DFT results

We ran AM05 on a neutral Pt-on-Si antisite in PtSiSb (space group Pbca) (24-atom cell) and found that its theoretical HOMO-LUMO gap is 0.000 eV. We ran r²SCAN on FeScLa2O6 (space group P-1) (remark: not the ground state) and found that its theoretical HOMO-LUMO gap is 1.315 eV. When the neutral V_{P} defect (site 4 of 4) in Nb8AsP7 (space group P1) (32-site supercell) is calculated with HSE, the theoretical HOMO-LUMO gap is 0.000 eV. When the Sn_{As} defect (next to 3 Ga and 1 In) in Ga3InAs3Sb (space group P3m1) (1/12 substitution) is calculated with HSE, the theoretical HOMO-LUMO gap is 0.000 eV. We ran HSE on the neutral Sb_{i} defect in B6P2AsSb3 (space group P3m1) (48-site supercell) and found that its theoretical HOMO-LUMO gap is 0.000 eV. When InSbTe2 (space group P4/mmm) is calculated with rev-vdW-DF2, the theoretical HOMO-LUMO gap is 0.000 eV. When a substitutional vanadium impurity at the Ca site in Al2CaO4 (space group P2_1/m) (1/4 substitution) is calculated with GGA-PBEsol, the theoretical HOMO-LUMO gap is 1.064 eV. We ran DFT-LDA on SnGe15 (space group Amm2) and found that its theoretical HOMO-LUMO gap is 0.068 eV. We ran DFT-LDA on NiMg4B15 (space group Cm) (pair in the middle configuration) and found that its theoretical HOMO-LUMO gap is 0.000 eV. We ran HSE03 on the Ge_{N} defect in Al3NP2 (space group Imm2) (1/9 substitution) and found that its theoretical HOMO-LUMO gap is 0.000 eV, its net spin magnetic moment per cell is 0.999 Bohr magnetons and its max. atomic spin moment m_s is 0.273 Bohr magnetons. When the As_{Se} defect in SnCdCu2S2Se2 (space group C2) (1/8 substitution) is calculated with DFT-LDA, the theoretical HOMO-LUMO gap is 0.000 eV. We ran GGA-PBEsol on the neutral V_{Si} defect (site 4 of 10) in Sn3GeSi10 (space group R3m) (42-site supercell) (remark: doubtful: it relaxed to a cell whose proportions differ from the given one's by over 8%) and found that its theoretical HOMO-LUMO gap is 0.000 eV. When the Se_{Bi} defect in BiAuSr (space group P6_3/mmc) (1/8 substitution) is calculated with r²SCAN, the theoretical HOMO-LUMO gap is 0.000 eV. When the Ag_{Mg} defect in MgC2 (space group P4_2/mnm) (1/16 substitution) is calculated with HSE, the theoretical HOMO-LUMO gap is 1.542 eV, the net spin magnetic moment per cell is 1 Bohr magnetons and the max. atomic spin moment m_s is 0.409 Bohr magnetons. When the Al_{Sn} defect in stannite SnCdCu2Se4 (1/4 substitution) is calculated with HSE, the theoretical HOMO-LUMO gap is 0.000 eV. When the Si_{B} defect in Ga4BAs5 (space group R3m) (1/4 substitution) is calculated with r2SCAN+rVV10, the theoretical HOMO-LUMO gap is 0.000 eV. We ran HSE06+D3(BJ) on the neutral V_{Al} defect in Al2TiCl8 (space group C2/c) (44-site supercell) and found that its theoretical HOMO-LUMO gap is 1.347 eV, its net spin magnetic moment per cell is 5 Bohr magnetons and its max. atomic spin moment m_s is 1.639 Bohr magnetons. We ran HSE on the Ti_{Gd} defect in M'-TaGdO4 (1/4 substitution) and found that its theoretical HOMO-LUMO gap is 2.859 eV, its net spin magnetic moment per cell is 22 Bohr magnetons and its max. atomic spin moment m_s is 6.843 Bohr magnetons. When SnSrGe (space group P3m1) is calculated with GGA-PBEsol, the theoretical HOMO-LUMO gap is 0.000 eV. When Pd substituting for Mg in Mg2PN3 (space group Cmc21) (1 in 12) is calculated with GGA-PBEsol, the theoretical HOMO-LUMO gap is 1.194 eV. When the Sc_{Hf} defect (14-fold site) in PtHf2 (space group Fd-3m) (1/16 substitution) is calculated with SCAN+rVV10, the theoretical HOMO-LUMO gap is 0.000 eV. When the Ir_{W} defect in hexagonal WSi2 (1/9 substitution) is calculated with GGA-PBEsol, the theoretical HOMO-LUMO gap is 0.000 eV. We ran HSE on the Mn_{Ta} defect in TaP (space group I4_1md) (5.56% Mn-doped) (remark: doubtful: the moment doesn't fit the electron count, so bands are partly filled on this k-mesh) and found that its theoretical HOMO-LUMO gap is 0.000 eV, its net spin magnetic moment per cell is 2.5 Bohr magnetons and its max. atomic spin moment m_s is 3.855 Bohr magnetons. When the Bi_{Te} defect (site 6 of 6) in CdMgTe2 (space group Pmm2) (8.33% Bi-doped) is calculated with PBE0, the theoretical HOMO-LUMO gap is 0.000 eV. When a neutral In vacancy (site 2 of 2) in InGa3Sb4 (space group R3m) (48-atom cell) is calculated with GGA-PBEsol, the theoretical HOMO-LUMO gap is 0.000 eV. We ran HSE06+D3(BJ) on the Ti_{In} defect in AlInSe3 (space group Cc) (1/6 substitution) and found that its theoretical HOMO-LUMO gap is 1.988 eV, its net spin magnetic moment per cell is 1 Bohr magnetons and its max. atomic spin moment m_s is 0.875 Bohr magnetons. When As substituting for O (site 4 of 4) in La2ZnO4 (space group P-1) (1 in 16) is calculated with r²SCAN, the theoretical HOMO-LUMO gap is 0.854 eV. When the Ga_{In} defect (site 7 of 7) in In7P2As4Sb (space group Cm) (1/21 substitution) is calculated with HSE, the theoretical HOMO-LUMO gap is 0.000 eV. We ran N12 on the Sb_{Te} defect (site 1 of 3) in Cd7S3SeTe3 (space group Cm) (1/9 substitution) and found that its theoretical HOMO-LUMO gap is 0.000 eV. When the neutral Cu_{Cd} defect (site 1 of 2) in InCd2CuSe4 (space group Cm) (32-site supercell) is calculated with GGA-PBEsol, the theoretical HOMO-LUMO gap is 0.000 eV. We ran GGA-PBEsol on the S_{Cl} defect in Cu2Te2O5Cl2 (space group P-4) (12.5% S-doped) (remark: not the ground state) and found that its theoretical HOMO-LUMO gap is 0.074 eV. When the Pd_{Ge} defect in GeS2 (space group I-42d) (1/10 substitution) is calculated with DD-RSH-CAM, the theoretical HOMO-LUMO gap is 1.511 eV, the net spin magnetic moment per cell is 2 Bohr magnetons and the max. atomic spin moment m_s is 0.546 Bohr magnetons.